Q: What does r²SCAN+rVV10 give for HCHO adsorbed on hydroxylated monoclinic ZrO2(-111), with 4.5 bridging OH per nm² (coverage 0.75 per nm², intact) (remark: a bond of the surface opens)?
A: The E$_{def}$(surface) is 1.65 eV, the E(adsorbate in adsorbed geometry) − E(relaxed free adsorbate) is 1.47 eV, the interaction energy (E$_{int}$) of the distorted fragments, adsorbate and surface is -4.66 eV, the E$_c$^nl contribution to E$_{ads}$ is -0.16 eV, the ΔE$_{ZPE}$ on adsorption is 0.18 eV and the largest harmonic wavenumber of the adsorbed species is 3031 cm^-1.

Task: estimate the rev-vdW-DF2 result for an adlayer of CoCp on Co(0001) (1.33 nm² cell).
Answer: work function for an areal density of 0.8 adsorbates per nm² 4.64 eV, Bader net charge per adsorbed species (mean) at 0.8/nm² 0.12 e, work function for an areal density of 1.5 adsorbates per nm² 4.44 eV, Bader net charge per adsorbed species (mean) at 1.5/nm² 0.04 e, work function for an areal density of 2.3 adsorbates per nm² 4.32 eV and Bader net charge per adsorbed species (mean) at 2.3/nm² 0.01 e

Task: estimate the HSE06 on r²SCAN geometries result for an In atom (bonded to 5 O at 2.06 to 2.27 Å) in amorphous indium gallium oxide with an atomic In:Ga ratio of 2:1 (defect-free, quenched sample 1) (remark: such values missed their lab check, which had only other elements; a learned potential made the glass).
Answer: C_Q (e²qQ/h) of ¹¹⁵In -285 MHz

Q: What does ωB97M-V//ωB97X-D3(BJ) give for the gas-phase dissociative electron attachment e⁻ + MgH(NH2) → MgH + NH2⁻ (remark: not checked against measurements)?
A: The thermodynamic threshold (T = 0 K) is 3.01 eV.

Task: estimate the r²SCAN + T-matrix and Boltzmann transport result for a La-on-Al substitution (La$_{\mathrm{Al}}$) in α-Al$_2$O$_3$ (neutral, La relaxed off the site, 1e20 defects/cm³) (remark: this method missed its lab check; may not be converged in the phonon mesh).
Answer: lattice thermal conductivity perpendicular to the c axis at room temperature 25.9 W/(m·K) and κ$_{ph}$(300 K) along c 26.9 W/(m·K)

Q: What does B2GP-PLYP-D3(BJ)//ωB97X-D3(BJ) give for the gas-phase dissociative ionization e⁻ + SnMe2(SiH3) → SnMe(SiH3) + CH3⁺ + 2 e⁻ (remark: not checked against measurements)?
A: The thermodynamic threshold (T = 0 K) is 11.51 eV.

Task: estimate the r²SCAN+rVV10 result for HCl adsorbed on GaAs(100)-(2×2), ending in As-S pairs (coverage 0.78 per nm², intact) (remark: not checked against measurements).
Answer: adsorption energy, negative when adsorption is favourable -0.37 eV

Task: estimate the HSE06 on r²SCAN+rVV10 geometries result for wurtzite AlN alloyed with Ga at 83.3% of the cation sites (stress-free, one quasi-random Ga40Al8N48 cell, uniform polarization reversal through the layered hexagonal structure) (remark: not checked against measurements).
Answer: transition-state energy for polarization switching, relative to the initial polar state 462.9 meV per formula unit

Q: What does r²SCAN give for a Ga atom (bonded to 5 O; 2.75 Å from the defect) at interstitial H (charge +1; as a hydroxyl; nearest metals Zn at 2.3 Å, In at 2.3 Å, Zn at 2.4 Å, Ga at 2.7 Å and Zn at 3.0 Å) in non-crystalline In–Ga–Zn oxide with [In]:[Ga]:[Zn] = 2:1:3 (remark: not checked against measurements; a learned potential made the glass; without the cell's charged background, about 0.2 eV higher per unit of positive charge; with the core hole its sign may differ)?
A: The initial-state gallium 1s core-electron binding energy minus its mean value in the film without defects is 0.28 eV and the ΔE$_B$(Ga 1s, initial state) with respect to the same site in the defect-free cell is 0.37 eV.

Task: estimate the PBE0-D3(BJ)//ωB97X-D3(BJ) result for the gas-phase DEA reaction ReO$_3$ + e⁻ → ReO$_2$ + O⁻ (remark: not checked against measurements).
Answer: thermodynamic threshold (T = 0 K) 5.02 eV

Task: estimate the optB88-vdW//PBE0-D3(BJ) result for the gas-phase reaction MoCp2Cl2 → MoCp2Cl + Cl (remark: not checked against measurements).
Answer: molar reaction enthalpy at 298 K 297.0 kJ mol⁻¹

Task: estimate the harmonic transition-state theory on r²SCAN+rVV10//rev-vdW-DF2 result for Br loss from CH$_3$Br* to give CH$_3$* and Br* on the Si-terminated (10$\bar{1}$1) facet of hexagonal-phase MoSi$_2$ (remark: the same calculation in rev-vdW-DF2 missed its lab check on barriers).
Answer: log10 of the forward rate constant in s⁻¹ at 200 °C 3.3, log10 of the forward rate constant in s⁻¹ at 300 °C 4.8, log10 of the forward rate constant in s⁻¹ at 400 °C 5.8 and log10 γ at 300 °C, γ = reaction probability per gas-surface collision -6.4

Task: estimate the PBEsol + Boltzmann transport result for a (111)-oriented CsCl-type NiAl surface ending in a layer of Al and carrying one Cl adatom per simulation cell (128 Å² surface cell) (remark: the same calculation in r2SCAN missed its lab check on pure metals).
Answer: diffusivity of surface scattering, 1 - p (0 if perfectly specular) 0.718, surface-scattering contribution to the resistivity–thickness product per surface, thick-film limit 11.24 μΩ cm nm, defect cross-section for diffuse scattering -6.0 Å² and Δ(ρt) relative to the clean surface, per defect per nm² -0.94 μΩ cm nm

Q: What does a collision-limit estimate on ωB97M-V//PBE0-D3(BJ) give for the gas-phase reaction RuCp(SiH3)(CO)2 → RuCp(CO)2 + SiH3 (remark: not checked against measurements)?
A: The log10(k∞,max/s⁻¹) at 200 °C is -15.2, the log10(k∞,max/s⁻¹) at 300 °C is -9.2 and the log10(k∞,max/s⁻¹) at 400 °C is -5.1.

Task: estimate the LDA result for Zn and Ti co-doped wurtzite AlN (8.33% and 8.33% of cation sites, respectively) ((0001) film at +2% biaxial strain, one quasi-random Al40Zn4Ti4N48 cell) (remark: not checked against measurements).
Answer: κ$_⊥$ (static, perpendicular to c, fixed strain) 9.50 and ε$_∥$(0) for E ∥ c at fixed strain 13.08

Q: What does RPBE give for a Pt-on-Ru substitution (Pt$_{\mathrm{Ru}}$) in B2 RuAl (remark: not checked against measurements)?
A: The defect relaxation volume is 1.1 Å^3, the dE_f/dε for biaxial strain in the (001) plane, tension positive is -14 meV/% and the strain derivative of the defect formation energy under uniaxial tension along [100] is -5 meV/%.

Q: What does r²SCAN ΔSCF on r²SCAN+rVV10 geometries give for an F atom (bonded to S, and to Ru of the surface; one of 2 alike) of intact adsorbed SF4 on clean Ru(0001) (coverage 0.99 per nm²) (remark: not checked against measurements; at best metastable, as a reacted form is lower)?
A: The shift in fluorine 1s binding energy, referred to the vacuum level by adding the adsorbate-free surface's work function, from that of S-bonded F lying 1.66 Å from its heavy neighbor in SF$_4$ vapor is -3.93 eV, the initial-state part of the F 1s shift (relative to F bonded to S in gaseous SF4, 1.66 Å from its heavy neighbour, after adding the adsorbate-free surface's work function) is -0.15 eV and the final-state (screening) part of the F 1s shift (relative to F bonded to S in gaseous SF4, 1.66 Å from its heavy neighbour, after adding the adsorbate-free surface's work function) is -3.78 eV.

Q: What does ωB97M-V//r²SCAN+rVV10 give for Ti(NMe2)4 adsorbed on β-Si3N4(0001) with 6.0 NH2 and 6.0 NH per nm² (coverage 0.67 per nm², intact) (remark: not checked against measurements)?
A: The adsorption energy, negative when adsorption is favourable is -0.91 eV.

Task: estimate the transition-state theory on r²SCAN+rVV10 result for the reaction Ru(dmbd)(CO)3 → C9H9O3Ru* + H* (by C-H scission; Ru(dmbd)(CO)3 = tricarbonyl(2,3-dimethylbutadiene)ruthenium) on wurtzite CoO(0001) with 5.7 bridging OH per nm² (a model of cobalt's native oxide) (1.40 nm² cell, gas at 10 Pa) (remark: this method missed its lab check on sticking probabilities; a by-product's leaving isn't counted; a lower path may exist; the product can fall back, so it assumes a further step that takes 1 s; with estimated vibrations).
Answer: log10 of net reaction events per site per second at 150 °C, disregarding competing reactions -13.5, log10 of net reaction events per site per second at 250 °C, disregarding competing reactions -13.8, log10 of net reaction events per site per second at 350 °C, disregarding competing reactions -14.0 and log10 of net reaction events per site per second at 450 °C, disregarding competing reactions -14.1

Task: estimate the rev-vdW-DF2 result for N(CH$_3$)$_2$ adsorbed on the Al/Rh-terminated RhAl(110) surface.
Answer: q$_{Bader}$(ads) -0.62 e, adsorbate-induced work function change, one adsorbate per 1.01 nm² -0.64 eV and highest-frequency harmonic mode of the adsorbate 2964 cm^-1

Q: What does CCSD(T)//ωB97X-D3(BJ) give for the gas-phase dissociation AlMe(SiMe3) → Al(SiMe3) + CH3 (remark: not checked against measurements)?
A: The bond dissociation energy D_0 is 2.15 eV.

Q: What does r²SCAN+rVV10 on r²SCAN geometries give for sodium interstitial in amorphous SiO$_2$ (charge +1, mean over cells) (remark: the same calculation in r2SCAN missed its lab check; a learned potential made the glass)?
A: The overall barrier to travel 10 Å from the most stable position is 0.46 eV.

Q: What does LAK on r²SCAN geometries give for a Ga atom (neighbours O at 1.81, 1.83, 1.85 and 1.86 Å; nearest metal Zn at 2.83 Å; 2.97 Å from the defect) at interstitial H (charge 0; as H on metal; nearest metals Zn at 1.9 Å, Ga at 2.2 Å, Ga at 2.8 Å, Ga at 2.9 Å and Ga at 3.0 Å) in amorphous gallium zinc oxide with an atomic Ga:Zn ratio of 5:1 (remark: a learned potential made the glass; this form is never the stable one in HSE06)?
A: The s-projected atomic spin population (PAW sphere) is -0.001 electrons, the n$_p$↑ − n$_p$↓ within the atomic PAW sphere is -0.002 electrons and the d contribution to the atomic spin moment inside the PAW sphere is 0.001 electrons.

Task: estimate the transition-state theory on r²SCAN+rVV10 result for the etch step *WF + *F → WF2(g) (the W is an adatom, and takes F from the terrace) on W(110) with 3.5 F per nm² on its terrace (1.13 nm² cell) (remark: not checked against measurements; the products lie above the transition state).
Answer: log10 of the rate constant for crossing the barrier (in s⁻¹) at 25 °C 0.9, log10 of the rate constant for crossing the barrier (in s⁻¹) at 250 °C 6.0 and log10 of the rate constant for crossing the barrier (in s⁻¹) at 600 °C 8.7

Task: estimate the detailed balance with unit sticking on rev-vdW-DF2 result for CH3C(CH3)O adsorbed on Ir(111) (remark: this method missed its lab check on binding energies).
Answer: log10 of the rate constant for desorption in s⁻¹ at 200 °C 10.6, log10 of the rate constant for desorption in s⁻¹ at 300 °C 12.0 and log10 of the rate constant for desorption in s⁻¹ at 400 °C 13.0

Q: What does HSE give for interstitial Mo in monoclinic HfO2 (P21/c) (charge +2, spin 1, about Ci symmetry, nucleus: Hf with 7 O at 2.03 to 2.25 Å, 3.3 Å from the atom with the most spin, mean of 2 alike) (remark: the ground state is unsure)?
A: The spin density integrated over the atom's Voronoi cell is 0.000 electrons.

Q: What does transition-state theory on HSE06-D3(BJ)//r²SCAN+rVV10 give for bis(cyclopentadienyl)ruthenium adsorbed on amorphous WO3 with 4.1 OH per nm² (a model of tungsten's native oxide) (1.46 nm² cell, gas at 10 Pa) (remark: not checked against measurements; one patch of a glass that a learned potential made)?
A: The log10 of the equilibrium site occupancy (fraction of sites) by the intact molecule at 250 °C, neglecting reactions is -5.3.

Task: estimate the r²SCAN+rVV10 result for non-polar orthorhombic Hf$_{0.5}$Zr$_{0.5}$O$_2$ (space group Pbcn) doped with 6.25 cat.% Te (stress-free, one quasi-random Hf15Zr15Te2O64 cell) (remark: not checked against measurements).
Answer: energy relative to the polar orthorhombic Pca2_1 phase 97.0 meV per formula unit

Q: What does r²SCAN-D4//ωB97X-D3(BJ) give for gaseous Rh(C4H6) (name: (butadiene)rhodium) (remark: not checked against measurements; a ground state's spin is unsure)?
A: The adiabatic electron affinity EA_ad is 0.52 eV and the anion vertical electron detachment energy (VEDE) is 0.68 eV.

Task: estimate the r²SCAN-D4/SMD//B3LYP-D4 result for water attack on the SiN_x model cluster Si(NH$_2$)$_3$-NH$_2$ in the aqueous phase with rupture of the Si–N bond (3 further explicit waters, in pure water, associative path) (remark: this method missed its lab check; ωB97M-V's Si-N barriers are far below those from measured etch rates).
Answer: effective activation Gibbs energy at 25 °C (maximum rise above the lowest preceding minimum, reactants included) 62.8 kJ mol⁻¹ and lg(k/s⁻¹) per bond from Eyring theory in pure H2O at 25 °C 1.8

Q: What does r²SCAN+rVV10 give for a free-standing (010) film of 6 cation layers cut from non-polar orthorhombic (Pbcn) Hf0.5Zr0.5O2 (indexed on a 4.9 × 5.7 × 5.2 Å cell, Hf and Zr in alternate planes, with 1 H2O taken up on each face per 26 Å² cell) (remark: not checked against measurements; it may have no barrier to the lower form; sensitive to the arrangement of H; only metastable)?
A: The average bond distance in metal layer 1 counting from the face with the higher vacuum energy is 2.058 angstrom, the average bond distance in metal layer 2 counting from the face with the higher vacuum energy is 2.090 angstrom, the average bond distance in metal layer 3 counting from the face with the higher vacuum energy is 2.089 angstrom, the average bond distance in metal layer 4 counting from the face with the higher vacuum energy is 2.089 angstrom, the average bond distance in metal layer 5 counting from the face with the higher vacuum energy is 2.088 angstrom and the average bond distance in metal layer 6 counting from the face with the higher vacuum energy is 2.047 angstrom.

Q: What does r²SCAN with HSE06 band edges give for a Cr-on-B substitution (Cr$_{\mathrm{B}}$) in zinc-blende BAs (remark: this method missed its lab check on levels)?
A: The ZPL position for electron capture by a center of charge +1 is 1.19 eV.